Relaxed structures from a DFT study of one Xe atom in amorphous TiSi2O6

They can include metastable forms, forms that only their symmetry keeps from distorting, and reference structures, such as a clean host or a free molecule. Many lattices were held, and may come from another functional. Learned potentials proposed many of the starting structures, and made any amorphous part.

A cell of the film with one added Xe (72 O, 24 Si, 12 Ti and 1 Xe atoms), relaxed in r2SCAN+rVV10:
109
Lattice="11.7657 0.1765 -0.2044 0.1759 11.9293 0.0032 -0.2019 0.0015 11.8138" pbc="T T T"
O 9.074 7.635 0.169
O 11.679 0.509 0.427
Si 7.569 8.263 0.51
O 7.021 2.323 0.561
O 10.096 10.57 0.665
O 3.476 2.442 0.772
O 9.729 2.578 0.887
Si 4.885 7.332 1.107
O 4.332 8.851 1.192
O 7.566 9.695 1.25
Ti 11.524 2.111 1.268
O 6.512 7.325 1.294
Ti 3.087 10.132 1.446
Si 8.326 2.134 1.508
O 8.264 0.513 1.879
Ti 8.85 10.737 1.931
Si 2.788 2.953 2.138
O 2.514 4.566 2.1
O 4.266 6.493 2.317
O 1.611 9.454 2.277
O 1.373 2.246 2.353
O 3.865 11.429 2.435
O 8.098 2.943 2.897
Si 2.942 5.842 2.974
O 11.169 8.369 2.98
O 10.875 1.518 3.053
O 1.737 6.92 3.064
O 3.915 2.664 3.268
Si 1.032 8.349 3.299
O 9.069 9.846 3.704
O 6.454 10.831 3.703
O 8.882 7.232 3.878
Si 9.947 8.438 4.04
Ti 4.651 11.204 4.022
O 6.269 1.846 4.343
Si 7.799 2.329 4.357
Si 10.475 1.121 4.538
O 3.336 5.402 4.47
Si 4.699 2.183 4.588
O 8.813 1.088 4.687
O 3.943 9.694 4.65
O 1.281 8.919 4.811
O 5.952 5.65 4.894
Ti 7.376 6.814 4.922
O 11.126 11.493 4.875
O 4.093 0.742 5.036
Ti 7.474 10.132 4.951
O 6.764 8.475 5.164
O 8.062 3.505 5.452
Si 4.554 5.015 5.459
O 10.557 8.677 5.545
O 4.647 3.405 5.644
O 11.009 2.028 5.79
Ti 0.196 9.996 5.913
Ti 3.02 9.352 6.208
O 6.914 11.223 6.307
O 8.29 6.301 6.379
O 1.738 10.622 6.553
Ti 8.524 4.539 6.831
O 4.151 5.606 6.901
O 2.589 7.712 6.875
O 8.568 9.519 6.951
O 10.302 4.283 7.216
O 1.481 5.355 7.396
O 4.279 9.856 7.378
Ti 10.922 2.207 7.62
Si 2.823 6.26 7.56
Ti 10.086 8.559 7.633
O 10.836 6.944 7.704
O 11.472 9.865 7.716
Si 7.598 10.633 7.668
Ti 11.648 5.341 8.021
O 11.372 0.506 8.089
O 7.304 4.393 8.133
O 8.478 11.714 8.444
O 9.299 2.173 8.461
O 6.525 9.995 8.663
O 0.358 2.962 8.888
Si 4.931 9.849 8.854
Si 0.232 10.88 8.981
O 3.127 6.389 9.146
O 1.821 10.867 9.214
O 5.735 6.176 9.318
O 9.417 8.572 9.344
Si 8.497 1.089 9.371
Si 7.045 5.267 9.47
O 4.518 8.512 9.631
O 8.346 6.227 9.68
O 4.389 11.096 9.727
O 7.09 1.726 9.812
Si 4.439 6.932 9.91
O 0.073 5.095 10.022
O 11.269 10.772 10.186
Si 2.911 11.503 10.235
O 2.665 1.175 10.313
Si 8.516 7.688 10.349
Si 0.696 3.616 10.399
O 2.327 3.716 10.468
O 4.824 2.707 10.557
O 9.279 0.609 10.702
O 6.924 4.256 10.707
O 7.036 8.359 10.711
Si 6.4 2.734 10.876
Si 3.283 2.516 10.986
Xe 0.837 7.731 11.383
Si 10.58 11.595 11.395
O 4.309 6.666 11.498
O 0.103 2.931 11.704
O 2.57 10.881 11.682

A cell of the film with one added Xe (72 O, 24 Si, 12 Ti and 1 Xe atoms), relaxed in r2SCAN+rVV10:
109
Lattice="11.7657 0.1765 -0.2044 0.1759 11.9293 0.0032 -0.2019 0.0015 11.8138" pbc="T T T"
O 11.62 0.903 0.009
O 0.119 3.432 0.1
O 9.612 11.186 0.057
O 9.11 7.478 0.326
O 6.979 2.032 0.353
Si 7.604 8.188 0.451
O 3.756 2.389 0.824
O 9.608 2.357 0.891
O 6.51 7.216 1.143
Si 4.875 7.273 1.107
Ti 11.499 2.32 1.191
O 4.512 8.854 1.169
O 7.572 9.636 1.157
Ti 3.032 9.839 1.371
Si 8.166 2.008 1.465
Ti 8.872 10.776 1.638
O 8.093 0.437 2.06
O 1.485 2.067 2.092
O 1.825 8.668 2.078
Si 2.917 2.778 2.151
O 2.67 4.389 2.165
Xe 11.734 11.012 2.196
O 4.204 6.517 2.353
O 3.442 11.173 2.516
O 7.867 2.942 2.762
O 11.206 8.042 2.978
O 11.01 1.942 3.115
Si 3.03 5.654 3.078
Si 1.068 7.979 3.348
O 3.928 2.409 3.368
O 1.699 6.508 3.413
O 9.037 9.674 3.425
O 6.211 10.698 3.525
O 8.947 7.074 3.961
Si 9.953 8.339 3.965
Ti 4.469 11.037 3.997
Si 7.811 2.429 4.303
O 6.359 1.748 4.451
O 3.535 5.17 4.511
Si 10.601 1.432 4.563
Ti 7.427 9.969 4.568
O 8.961 1.344 4.665
Si 4.775 2.003 4.684
O 1.261 8.904 4.688
O 3.982 9.502 4.737
O 6.057 5.527 5.02
O 11.233 11.809 4.986
O 4.191 0.546 5.12
Ti 7.504 6.657 5.067
O 6.874 8.365 5.124
O 8.072 3.68 5.317
O 10.478 8.882 5.42
Si 4.69 4.838 5.569
O 4.732 3.223 5.749
O 11.168 2.363 5.795
Ti 0.127 10.08 5.789
O 7.374 10.941 6.074
Ti 2.927 9.173 6.192
O 8.358 6.185 6.541
O 1.713 10.523 6.482
O 2.535 7.463 6.667
Ti 8.53 4.372 6.923
O 4.241 5.452 6.99
O 10.342 4.42 7.308
O 1.596 5.161 7.494
Si 2.889 6.148 7.542
O 11.088 7.031 7.517
O 8.573 9.152 7.51
O 4.078 9.593 7.502
Ti 10.908 2.424 7.58
O 11.42 10.024 7.609
Si 7.677 10.502 7.615
O 9.013 2.314 7.79
O 11.357 0.705 7.938
Ti 10.236 8.553 7.889
O 7.224 4.398 8.162
Ti -0.023 5.26 8.282
O 8.49 11.722 8.288
O 6.385 10.207 8.498
Si 0.18 11.062 8.824
Si 8.389 1.278 8.905
Si 4.871 9.846 8.879
O 0.174 3.102 9.129
O 3.182 6.536 9.087
O 1.745 10.99 9.134
O 6.982 1.767 9.498
Si 7.059 5.226 9.541
O 5.778 6.181 9.467
O 9.945 8.239 9.66
O 4.28 11.089 9.725
O 8.435 6.077 9.788
O 4.705 8.549 9.818
Si 4.462 6.965 9.964
O 11.125 11.008 9.985
O 9.465 1.256 10.105
O 0.273 5.374 10.076
Si 2.804 11.439 10.274
O 4.756 2.624 10.417
O 2.569 1.091 10.534
Si 0.657 3.843 10.549
Si 8.764 7.509 10.476
O 7.332 8.345 10.62
Si 6.34 2.624 10.724
O 2.272 3.65 10.662
O 6.892 4.148 10.727
Si 10.266 0.162 10.977
Si 3.283 2.446 11.056
O 4.164 6.637 11.524
O 2.429 10.598 11.607

A cell of the film (72 O, 24 Si and 12 Ti atoms), relaxed in r2SCAN+rVV10:
108
Lattice="11.7657 0.1765 -0.2044 0.1759 11.9293 0.0032 -0.2019 0.0015 11.8138" pbc="T T T"
O 9.075 7.593 0.129
O 11.725 0.51 0.409
Si 7.577 8.235 0.472
O 7.043 2.306 0.567
O 10.134 10.568 0.653
O 3.497 2.368 0.762
O 9.752 2.523 0.885
Si 4.874 7.31 1.089
O 6.504 7.29 1.226
O 4.349 8.838 1.196
O 7.597 9.656 1.234
Ti 11.559 2.1 1.283
Ti 3.057 10.079 1.366
Si 8.347 2.105 1.514
O 8.278 0.483 1.891
Ti 8.877 10.707 1.91
O 1.552 9.283 2.037
Si 2.83 2.899 2.131
O 2.564 4.511 2.078
O 4.272 6.476 2.313
O 1.417 2.194 2.372
O 3.758 11.385 2.402
O 8.122 2.927 2.895
O 11.141 8.297 2.923
Si 2.954 5.796 2.957
O 1.722 6.846 3.035
O 10.909 1.541 3.078
O 3.975 2.622 3.248
Si 1.006 8.283 3.184
O 6.44 10.81 3.649
O 9.081 9.815 3.686
O 8.872 7.201 3.889
Ti 4.631 11.166 3.949
Si 9.952 8.397 4.016
O 6.311 1.842 4.376
Si 7.836 2.34 4.369
O 3.346 5.364 4.457
Si 10.51 1.141 4.564
Si 4.733 2.146 4.585
O 1.286 8.962 4.648
O 3.973 9.642 4.591
O 8.852 1.108 4.711
O 5.954 5.621 4.921
Ti 7.374 6.793 4.944
Ti 7.463 10.11 4.9
O 11.151 11.506 4.882
O 4.129 0.692 4.998
O 6.754 8.459 5.144
O 8.104 3.534 5.444
Si 4.551 4.976 5.463
O 10.605 8.648 5.503
O 4.637 3.365 5.644
O 11.043 2.036 5.828
Ti 0.222 9.968 5.842
Ti 3.035 9.282 6.131
O 6.941 11.205 6.262
O 8.292 6.308 6.406
O 1.776 10.558 6.492
O 2.524 7.641 6.743
Ti 8.53 4.543 6.854
O 4.131 5.568 6.902
O 8.601 9.498 6.902
O 10.297 4.301 7.278
O 4.292 9.706 7.331
O 1.469 5.305 7.41
Si 2.794 6.242 7.523
Ti 10.117 8.556 7.609
Si 7.623 10.604 7.62
Ti 10.931 2.23 7.658
O 10.877 6.951 7.701
O 11.478 9.89 7.674
O 7.259 4.384 8.112
Ti 11.665 5.349 8.091
O 11.384 0.536 8.153
O 9.279 2.159 8.43
O 8.482 11.683 8.421
O 6.545 9.938 8.59
Si 4.955 9.804 8.8
O 0.312 3.029 8.973
Si 0.254 10.873 8.963
O 3.087 6.467 9.101
O 1.851 10.864 9.127
O 5.688 6.143 9.346
O 9.44 8.556 9.316
Si 8.519 1.054 9.351
Si 7.015 5.251 9.457
O 8.316 6.221 9.632
O 4.42 11.106 9.594
O 4.545 8.522 9.668
O 7.122 1.683 9.832
Si 4.401 6.939 9.906
O 0.179 5.192 10.094
Si 2.95 11.479 10.148
O 11.356 10.714 10.196
O 2.687 1.145 10.286
Si 8.523 7.675 10.31
Si 0.73 3.681 10.468
O 2.365 3.696 10.487
O 9.35 0.571 10.65
O 4.85 2.668 10.555
O 6.94 4.23 10.693
O 7.058 8.372 10.675
Si 6.426 2.705 10.877
Si 3.308 2.476 10.979
Si 10.641 11.571 11.376
O 4.227 6.663 11.49
O 2.635 10.786 11.571
O 0.135 2.997 11.775
